Computed values

Q: What does DFT-PBEsol give for a (110) slab of Fe3NiB2 (space group Fmm2, orthorhombic) (7.2 Å slab)?
A: The surface energy σ is 2.88 J m-2.

Q: What does MACE-MPA-0 (machine-learned potential) give for a (11-20) slab of CrMo3C2N2 (space group P-3m1, trigonal) (4.2 Å slab)?
A: The surface energy σ is 2.12 J m-2.

Q: What does PET-OMAD-S (machine-learned potential) give for the (100) surface of MoRuAl4 (space group Cmmm) (9.1 Å film)?
A: The surface energy σ is 1.86 J m-2.

Q: What does DFT-PBE give for a (11-20) slab of Ga2SbBi (space group R3m, rhombohedral) (11.2 Å slab)?
A: The surface energy σ is 0.37 J m-2.